{"compound": "amorphous mixed oxide of indium, gallium and zinc in the atomic proportions 2:3:1", "system": "O atom (neighbours Ga at 1.84 Å (which has 4 O), Ga at 1.95 Å (4 O), In at 2.12 Å (6 O); 2.35 Å from the defect) at interstitial H (charge -1; as H on metal; nearest metals Zn at 1.6 Å, Ga at 1.7 Å, Ga at 3.2 Å, Ga at 3.5 Å and Zn at 3.6 Å)", "method": "LAK ΔSCF on r2SCAN geometries", "remark": "not checked against measurements; a learned potential made the glass; usually not the lowest form at this charge; without the cell's charged background, about 0.2 eV higher per unit of positive charge", "core-level O 1s binding-energy shift (relative to its element's mean in the defect-free film) [eV]": -0.47}
{"compound": "hydroxylated anatase TiO2(001), with 4.7 terminal OH per nm²", "system": "O atom (in C3H8O2Ti; bonded to C and Ti) of the adsorbed product of the step (O)2Ti(OiPr)2* + H2O → (O)2Ti(OH)(OiPr)* + iPrOH (earlier: Ti(OiPr)4 binds at O-H and loses OiPr as iPrOH, then the grafted group loses OiPr as iPrOH to another O-H), coverage 0.78 per nm²", "method": "PBEsol ΔSCF on r2SCAN+rVV10 geometries", "remark": "not checked against measurements; the real surface's full reconstruction is left out; the product may have lower forms", "core-level O 1s binding-energy shift (relative to O bonded to C and Ti in gaseous Ti(OiPr)4) [eV]": 0.14}
{"compound": "amorphous In-Ga oxide (In:Ga = 1:2)", "system": "hydroxyl's O at interstitial H (charge +1)", "method": "HSE06 ΔSCF on r2SCAN geometries", "remark": "a learned potential made the glass; without the cell's charged background, about 0.2 eV higher per unit of positive charge; some sites aren't minima in HSE06; some sites include a lasting rearrangement of the glass", "core-level O 1s binding-energy shift (relative to its element's mean in the defect-free film, mean over the 4 sites where it's bonded to 1 In and 2 Ga) [eV]": 1.37}
{"compound": "a-Al₂O₃/a-In₃GaZn₂O₈ stack", "system": "O atom (bonded to 1 H at 1.00 Å, 2 In at 2.18 to 2.30 Å and 1 Al at 2.23 Å; bonded to the added H and Al; 6.7 Å into the amorphous In3GaZn2O8 from the interface) at Al on In's site with added H (charge +1; 6.9 Å into the amorphous In3GaZn2O8 from the interface) in a stack", "method": "HSE06 ΔSCF", "remark": "atoms' shifts narrowly missed their lab check; one small model of the interface", "core-level O 1s binding-energy shift (relative to the same atom without the defect) [eV]": 1.84}
{"compound": "a-SiO₂/a-InGaZnO₄ stack", "system": "O atom (bonded to 1 H at 1.03 Å and 2 Si at 1.72 to 1.74 Å; bonded to the added H; 3.4 Å into the amorphous SiO2 from the interface) at interstitial H (charge +1; 4.1 Å into the amorphous SiO2 from the interface) in a stack", "method": "r2SCAN ΔSCF on HSE06 geometries", "remark": "atoms' shifts narrowly missed their lab check; one small model of the interface; includes this model's interface dipole", "core-level O 1s binding-energy shift (relative to the mean line inside the amorphous InGaZnO4 without the defect) [eV]": 4.65}
{"compound": "InGaZnO₄ (amorphous, 6.9 surface OH per nm²)", "system": "O atom (in C5H8InO3; bonded to H and In, and to In of the surface; donating an H bond to O) of the adsorbed product of the step O-In(acac)2* + H2O → O-In(OH)(acac)* + Hacac (earlier: In(acac)3 binds at O-H and loses acac as Hacac), coverage 0.86 × 10¹⁴ cm⁻²", "method": "PBEsol ΔSCF on r2SCAN+rVV10 geometries", "remark": "not checked against measurements; one small patch, and a learned potential made the glass; the surface is metastable, as it has a lower form; the product may have lower forms", "core-level O 1s binding-energy shift (relative to O bonded to 2 H in gaseous H2O) [eV]": -4.36}
{"compound": "amorphous Ga-Zn oxide (Ga:Zn = 1:5)", "system": "O atom (neighbours Zn at 1.97 Å (which has 4 O), Zn at 1.97 Å (5 O), Zn at 1.98 Å (4 O), Zn at 2.05 Å (5 O); 2.53 Å from the defect) at interstitial H (charge -1; as H on metal; nearest metals Zn at 1.6 Å, Zn at 1.7 Å, Zn at 2.7 Å, Zn at 2.9 Å and Zn at 3.0 Å)", "method": "r2SCAN ΔSCF", "remark": "not checked against measurements; a learned potential made the glass; usually not the lowest form at this charge; includes a lasting rearrangement of the glass; without the cell's charged background, about 0.2 eV higher per unit of positive charge", "core-level O 1s binding-energy shift (relative to its element's mean in the defect-free film) [eV]": -0.97}
{"compound": "HfO2/SiO2 on Si(001)", "system": "O atom (bonded to 2 Si at 1.64 to 1.68 Å with an angle of 140°; 5.8 Å from the defect's centre; 0.1 Å into the Si from the Si/SiO2 interface at the channel's upper face) at interstitial H (charge -1; 1.4 Å into the amorphous SiO2 from the Si/SiO2 interface at the channel's upper face) in a stack", "method": "r2SCAN ΔSCF on HSE06 geometries", "remark": "atoms' shifts narrowly missed their lab check; one small model of the interface; includes this model's interface dipole", "core-level O 1s binding-energy shift (relative to the mean line inside the amorphous SiO2 on the channel's upper face without the defect) [eV]": -1.36}
{"compound": "α-cristobalite SiO₂(101) slab with single (Q3) silanols at a coverage of 4.9 nm⁻²", "system": "O atom (bonded to C and Ta; accepting an H bond from O; one of 5 alike) of intact adsorbed Ta(OMe)5, coverage 0.61 × 10¹⁴ cm⁻²", "method": "r2SCAN ΔSCF on r2SCAN+rVV10 geometries", "remark": "not checked against measurements", "core-level O 1s binding-energy shift (relative to O bonded to C and Ta in gaseous Ta(OMe)5) [eV]": -0.21, "initial-state part of the O 1s shift (relative to O bonded to C and Ta in gaseous Ta(OMe)5) [eV]": 0.36, "final-state (screening) part of the O 1s shift (relative to O bonded to C and Ta in gaseous Ta(OMe)5) [eV]": -0.57}
{"compound": "a-InGaO (In:Ga = 2:1)", "system": "O atom (neighbours Ga at 1.92 Å (which has 4 O), Ga at 2.02 Å (4 O), In at 2.32 Å (6 O), In at 2.41 Å (7 O); 2.63 Å from the defect) at an O vacancy with one H 4.4 Å away (charge +1; as H on metal; the missing O was bonded to 1 In and 2 Ga; the metals nearest to the vacant site are Ga at 2.1 Å, Ga at 2.5 Å, In at 2.7 Å, In at 3.1 Å and Ga at 3.2 Å)", "method": "r2SCAN ΔSCF", "remark": "not checked against measurements; a learned potential made the glass; without the cell's charged background, about 0.2 eV higher per unit of positive charge", "core-level O 1s binding-energy shift (relative to its element's mean in the defect-free film) [eV]": 0.16}
{"compound": "amorphous mixed oxide of indium, gallium and zinc in the atomic proportions 2:1:2", "system": "O atom (neighbours Zn at 2.01 Å (which has 4 O), In at 2.07 Å (4 O), In at 2.23 Å (6 O), In at 2.30 Å (6 O); 3.77 Å from the defect) at an O vacancy holding one H (charge -1; as H on metal; the missing O was bonded to 2 In and 1 Ga; nearest metals Ga at 1.6 Å, In at 1.6 Å, In at 2.8 Å, Ga at 3.2 Å and Zn at 3.5 Å)", "method": "HSE06 ΔSCF on r2SCAN geometries", "remark": "not checked against measurements; a learned potential made the glass; it may ionize in a larger cell; metals trap two of the electrons, and in HSE06 such forms are almost never as stable as charge +1; without the cell's charged background, about 0.2 eV higher per unit of positive charge", "core-level O 1s binding-energy shift (relative to its element's mean in the defect-free film) [eV]": 0.33}
{"compound": "monoclinic HfO2(001) on amorphous SiO2", "system": "O atom (bonded to 4 Hf at 2.08 to 2.42 Å; 2.1 Å from the defect's centre; 5.3 Å into the monoclinic HfO2 from the interface) at an O vacancy (charge +2; 5.9 Å into the monoclinic HfO2 from the interface) in a stack", "method": "HSE06 ΔSCF", "remark": "atoms' shifts narrowly missed their lab check; one small model of the interface", "core-level O 1s binding-energy shift (relative to the same atom without the defect) [eV]": 0.91}
{"compound": "o-Hf₀.₅Zr₀.₅O₂(100) on a-SiO₂", "system": "O atom (bonded to 2 Si at 1.59 Å with an angle of 145°; 4.7 Å from the defect's centre; 5.8 Å into the amorphous SiO2 from the other interface) at an O vacancy (charge 0; 3.0 Å into the amorphous SiO2 from the interface) in a stack", "method": "PBEsol ΔSCF on HSE06 geometries", "remark": "atoms' shifts narrowly missed their lab check; one small model of the interface; the alloy is an ordered stand-in", "core-level O 1s binding-energy shift (relative to the same atom without the defect) [eV]": -0.06, "initial-state part of the O 1s shift (relative to the same atom without the defect) [eV]": -0.04, "final-state (screening) part of the O 1s shift (relative to the same atom without the defect) [eV]": -0.02}
{"compound": "amorphous mixed oxide of indium, gallium and zinc in the atomic proportions 3:2:1", "system": "O atom (neighbours Ga at 1.84 Å (which has 4 O), Ga at 2.00 Å (5 O), Zn at 2.05 Å (4 O), Zn at 2.18 Å (5 O)), pristine structure from quench run 7", "method": "LAK ΔSCF on r2SCAN geometries", "remark": "not checked against measurements; a learned potential made the glass", "core-level O 1s binding-energy shift (relative to its element's mean in the defect-free film) [eV]": 0.05}
{"compound": "monoclinic ZrO2", "space_group": "P21/c", "system": "C on O's site next to Nb on Zr's site, charge -1, on the O site with 4 Zr at 2.15 to 2.27 Å, atom: O with 2 Zr at 2.02 to 2.04 Å and 1 Nb at 2.28 Å, 2.3 Å from the defect", "method": "HSE06 ΔSCF on r2SCAN geometries", "remark": "such values missed their lab check", "core-level O 1s binding-energy shift (relative to the same site in the perfect crystal) [eV]": -0.37, "core-level O 1s binding-energy shift (relative to the mean over O's sites in the perfect crystal) [eV]": -0.62}
{"compound": "nitrided SiO2 on 4H-SiC(11-20)", "system": "O atom (bonded to 1 C at 1.41 Å and 1 Si at 1.64 Å with an angle of 133°; bonded to the added C; 0.3 Å into the amorphous SiO2 from the interface) at C on Si's site (charge 0; 0.9 Å into the 4H-SiC from the interface) in a stack", "method": "r2SCAN ΔSCF on HSE06 geometries", "remark": "atoms' shifts narrowly missed their lab check; one small model of the interface", "core-level O 1s binding-energy shift (relative to the same atom without the defect) [eV]": 0.16}